Simulation summary

Task: estimate the ωB97X-D3(BJ) result for gaseous ZnFI⁺ (doublet, cation of: fluoroiodozinc).
Answer: Zn-F distance 1.718 Å, Zn-I distance 2.516 Å and F-Zn-I angle 180 degrees

Q: What does r²SCAN on r²SCAN+rVV10 geometries give for a C atom (bonded to 3 F and C) of intact adsorbed CF3COOH on pristine α-Al$_{2}$O$_{3}$(0001) (coverage 0.73 per nm²) (remark: at best metastable, as a reacted form is lower; a bond of the surface opens)?
A: The Bader charge of C (ground state) is 1.76 e.

Q: What does r²SCAN give for $\mathrm{F_{O}}$–$\mathrm{N_{O}}$ in monoclinic hafnium oxide (charge 0, on the O site with 3 Hf at 2.04 to 2.14 Å and the O site with 4 Hf at 2.14 to 2.25 Å)?
A: The Bader charge of O (one atom 4.7 Å from the defect's centre) is -1.30 e, the Bader charge of O (one atom 5.0 Å from the defect's centre) is -1.34 e and the Bader charge of O (one atom 5.2 Å from the defect's centre) is -1.35 e.

Task: estimate the LDA result for HfO$_{2}$ in the tetragonal P42/nmc structure with Er replacing 18.8% of the cations, charge-balanced by vacancies on 4.69% of the O sites (stress-free, one quasi-random Hf26Er6O61 cell) (remark: not checked against measurements; the tetragonal cell is distorted, and is tetragonal only on average; nearer to cubic than to tetragonal).
Answer: shortest edge of the pseudocubic cell 5.052 Å, middle edge of the pseudocubic cell 5.064 Å and longest edge of the pseudocubic cell 5.078 Å

Q: What does HSE06 on r²SCAN geometries give for an O atom (bonded to 2 In and 2 Zn at 1.97 to 2.21 Å) in amorphous indium gallium zinc oxide with an atomic ratio of In:Ga:Zn = 3:1:2 (defect-free, quenched sample 5) (remark: such values missed their lab check; a learned potential made the glass)?
A: The quadrupole coupling C_Q of ¹⁷O is -1.80 MHz.

Q: What does r²SCAN give for an In atom (bonded to 5 O; to 6 O without the defect; 2.49 Å from the defect) at an O vacancy (charge +2; the missing O was bonded to 4 In; nearest metals In at 2.3 Å, In at 2.3 Å, In at 2.5 Å, In at 3.0 Å and In at 3.2 Å) in amorphous In-Ga oxide (In:Ga = 3:1) (remark: not checked against measurements; a learned potential made the glass; includes a lasting rearrangement of the glass; without the cell's charged background, about 0.2 eV higher per unit of positive charge; with the core hole its sign may differ)?
A: The initial-state In 1s binding-energy shift (relative to its element's mean in the defect-free film) is -0.23 eV and the initial-state In 1s binding-energy shift (relative to the same atom without the defect) is 0.01 eV.

Q: What does RPBE-D3//r²SCAN+rVV10 give for (1,3-cyclohexadiene)(methylcyclopentadienyl)iridium adsorbed on α-cristobalite SiO2(101) with 4.9 single silanols per nm² (coverage 0.61 per nm², intact) (remark: the same calculation in r2SCAN+rVV10 missed its lab check)?
A: The adsorption energy (negative if bound) is -0.87 eV.

Q: What does transition-state theory on RPBE with PBEsol's prefactor give for an Ir adatom on Ti(0001) (remark: the same calculation in r2SCAN+rVV10 missed its lab check on barriers)?
A: The rate per path of hopping in the easiest direction (25 °C) is 2.3e+07 s⁻¹, the rate per path of hopping in the easiest direction (100 °C) is 2.3e+08 s⁻¹, the rate per path of hopping in the easiest direction (250 °C) is 3.1e+09 s⁻¹ and the rate per path of hopping in the easiest direction (400 °C) is 1.3e+10 s⁻¹.

Task: estimate the r²SCAN with half a core hole result for an O atom (of a hydroxyl; neighbours Zn at 2.03 Å (which has 4 O), In at 2.25 Å (6 O), In at 2.33 Å (6 O); H at 0.971 Å; 0.97 Å from the defect) at interstitial H (charge +1; as a hydroxyl; nearest metals Zn at 2.4 Å, Zn at 2.6 Å, In at 2.7 Å, In at 2.9 Å and Zn at 3.0 Å) in amorphous indium gallium zinc oxide with an atomic ratio of In:Ga:Zn = 5:1:6 (remark: such values missed their lab check; a learned potential made the glass).
Answer: shift of the onset of the O K-edge absorption (relative to the same atom without the defect) 2.58 eV and shift of the centroid of the O K-edge absorption (relative to the same atom without the defect) 1.42 eV

Task: estimate the harmonic transition-state theory on rev-vdW-DF2 result for the surface reaction AlH$_{3}$* + NiCl$_{2}$* ⟶ AlH$_{3}$Cl* + NiCl* on the Al/Ni-terminated NiAl(110) slab (remark: this method missed its lab check on barriers; the saddle has no imaginary mode on a rigid slab; close to its periodic image, so may depend on the cell's size; the saddle is only one stage's, and another may be higher; DFT didn't follow the whole path).
Answer: log10 of the forward rate constant in s⁻¹ (200 °C, per site at unit coverages) 12.0, log10 of the forward rate constant in s⁻¹ (300 °C, per site at unit coverages) 12.2, log10 of the forward rate constant in s⁻¹ (400 °C, per site at unit coverages) 12.4 and log10 of the backward rate constant in s⁻¹ (300 °C, per site at unit coverages) 8.5

Task: estimate the LAK + Boltzmann transport with a constant relaxation time result for Nb3Bi (Pm-3n) (r2SCAN structure) (remark: the same calculation in r2SCAN missed its lab check on Hall coefficients for a constant mean free path; the mean Hall coefficient's sign depends on the scattering that is assumed).
Answer: ordinary weak-field Hall coefficient at 295 K (negative if electron-like) -5.89 ×10⁻¹⁰ m³/C

Task: estimate the ωB97X-D3(BJ) result for gaseous Mn(OH)⁻ (sextet, anion of: hydroxomanganese).
Answer: harmonic wavenumber (mode 1 of 3 in ascending order) 443 cm-1, harmonic wavenumber (mode 2 of 3 in ascending order) 501 cm-1 and harmonic wavenumber (mode 3 of 3 in ascending order) 3884 cm-1

Q: What does r²SCAN give for $\mathrm{Al_{Ga}}$–$\mathrm{O_{i}}$ in monoclinic gallium oxide (charge -2, on the Ga site with 6 O at 1.94 to 2.08 Å)?
A: The Bader charge of Ga (one atom 2.9 Å from the defect's centre) is 1.93 e, the Bader charge of O (one atom 3.0 Å from the defect's centre) is -1.39 e, the Bader charge of O (one atom 3.1 Å from the defect's centre) is -1.38 e, the Bader charge of O (one atom 3.2 Å from the defect's centre) is -1.31 e, the Bader charge of O (one atom 3.4 Å from the defect's centre) is -1.30 e and the Bader charge of Ga (one atom 3.6 Å from the defect's centre) is 1.94 e.

Task: estimate the HSE06-D3(BJ)//r²SCAN+rVV10 result for a neutral Sb atom on Si's site in H-terminated Si(001)-(2×1) under −3.0% biaxial strain (2.22 nm² cell) (remark: a state is metallic, and so sensitive to the k-mesh; its electronic state is in doubt; its k-points omit Γ, so the gap may be too wide).
Answer: calculated gap of the thin slab with its surface states (with Sb in the top atomic layer) 0.05 eV, calculated gap of the thin slab with its surface states (with Sb in the second atomic layer) 0.06 eV, calculated gap of the thin slab with its surface states (with Sb in the third atomic layer (between the dimer rows)) 0.05 eV, calculated gap of the thin slab with its surface states (with Sb in the third atomic layer (under a dimer row)) 0.05 eV, calculated gap of the thin slab with its surface states (with Sb in the fourth atomic layer (between the dimer rows)) 0.05 eV and calculated gap of the thin slab with its surface states (with Sb in the fourth atomic layer (under a dimer row)) 0.05 eV

Task: estimate the r²SCAN+rVV10 + transition-state theory with a kT/h prefactor result for an O vacancy near the interface of SiO$_{2}$ on Si-strained Si$_{0.75}$Ge$_{0.25}$(001) (0.1 Å into the amorphous SiO2 from interface 1, total charge 0, reaction: Si-Si + H2O → Si-OH + H-Si) (remark: one path at one site in one model; not checked against measurements).
Answer: log10 of the zero-point-corrected forward rate per second (at 125 °C) -5.1, log10 of the zero-point-corrected forward rate per second (at 400 °C) 2.5, log10 of the zero-point-corrected reverse rate per second (at 125 °C) -20.1 and log10 of the zero-point-corrected reverse rate per second (at 400 °C) -6.4

Task: estimate the transition-state theory on r²SCAN+rVV10 result for bis(acetylacetonato)dioxomolybdenum adsorbed on a full inhibitor layer of butanethiol (bound by BuSH → C4H9S* + ½ H2; 5.9 per nm²), less one molecule per cell, on clean Mo(110) (1.54 nm² cell) (remark: not checked against measurements; with estimated vibrations).
Answer: Arrhenius activation energy of molecular desorption (250 °C) 0.75 eV, log10 of the prefactor of molecular desorption in s⁻¹ (250 °C) 18.6, log10 of the rate constant of molecular desorption in s⁻¹ (150 °C) 9.6, log10 of the rate constant of molecular desorption in s⁻¹ (250 °C) 11.3 and log10 of the rate constant of molecular desorption in s⁻¹ (350 °C) 12.5

Q: What does r²SCAN give for fcc Au(111) capped by fcc Ir(111) (listed from the bottom up, matched at 12:13 surface cells, strained by up to 1.5%, each crystal's close-packed rows turned from the last one's by 16°) (remark: an idealized interface)?
A: The interlayer spacing (between the lower Au and the upper Ir) is 2.42 Å and the shortest Au-Ir distance (between the lower Au and the upper Ir) is 2.86 Å.

Q: What does HISS give for F on O's site in amorphous In-Ga-Zn oxide (In:Ga:Zn = 2:1:2) (at an O site originally bonded to Ga at 1.82 Å, In at 2.17 Å, In at 2.27 Å, In at 2.31 Å) (remark: a learned potential made the glass; not checked against measurements; one site in one model)?
A: The reaction energy of filling the O vacancy (negative if favourable) (from ½F2, charge 0 when empty and +1 when filled, Fermi level at the conduction band minimum) is -4.38 eV and the reaction energy of filling the O vacancy (negative if favourable) (from ½F2, charge +2 when empty and +1 when filled, Fermi level at the conduction band minimum) is -4.97 eV.

Task: estimate the RPBE on rescaled r²SCAN geometries result for an isolated [100] wire in vacuum, 1.02 nm in diameter, of tetragonal niobium arsenide (NbAs) (I4$_{1}$md) (16 atoms per repeat, as Nb8As8) (remark: this method missed its lab check on elements' work functions; partly reconstructed from the ideal cut).
Answer: work function 4.07 eV

Q: What does optB88-vdW//rev-vdW-DF2 give for CH$_{3}$CH* → CH$_{3}$C* + H* on the Si-terminated tetragonal MoSi$_{2}$(112) surface (remark: not checked against measurements)?
A: The reaction energy (each species adsorbed separately) is -0.33 eV.

Task: estimate the ωB97M-V/SMD//B3LYP-D4 with no outer waters result for aqueous [Ge(OH)3]⁻ (trigonal pyramidal, singlet).
Answer: intrinsic atomic orbital charge on Ge 0.75 e, mean intrinsic atomic orbital charge per hydroxide ligand -0.58 e and intrinsic atomic orbital charge on the most positive H 0.376 e

Q: What does r²SCAN+rVV10//rev-vdW-DF2 give for SiFN(CH$_{3}$)$_{2}$ dissociation into N(CH$_{3}$)$_{2}$ and SiF on the Ni-terminated (100) surface of δ-Ni$_{2}$Si (lattice axes b < a < c) (remark: not checked against measurements)?
A: The reaction energy (each species adsorbed separately) is 0.69 eV.

Task: estimate the rev-vdW-DF2//r²SCAN+rVV10 result for the reaction [C6H6N]* + MoCl5 → Cl* + [C6H6N]MoCl4 at a full inhibitor layer of aniline (bound by aniline + OH* → C6H6N* + H2O; 2.7 per nm²), less one molecule per cell, on amorphous MoO$_{3}$ with 4.1 × 10¹⁴ OH/cm² (model of Mo native oxide) (1.46 nm² cell) (remark: not checked against measurements; a structure isn't fully relaxed; an inhibitor lifts off the surface, over an unknown barrier; from a constrained structure, not a true saddle; its electronic state is in doubt; one patch of a glass that a learned potential made).
Answer: transition-state energy (relative to the separated reactants) -0.61 eV and activation barrier (from the adsorbed state) 1.05 eV

Task: estimate the r²SCAN result for a Ga atom (bonded to 4 O at 1.84 to 1.93 Å) (the lower in coupling of 2 such) in amorphous InGaZnO4 (cooled at 3 K/ps) (defect-free, quenched sample 4) (remark: such values missed their lab check; a learned potential made the glass).
Answer: quadrupole coupling C_Q of ⁷¹Ga -15.9 MHz and field-gradient asymmetry η 0.74